Simulation summary

chromium disilicide (0001) (P6_222), C40-type, relaxed 1×1 slab of thickness 18.9 Å, cleaved between layers 2.10 Å apart, each face terminated by Cr and Si atoms by r²SCAN (remark: on a k-mesh that may miss the band edges) => calculated band gap E_g of the slab (surface states included) 0.00 eV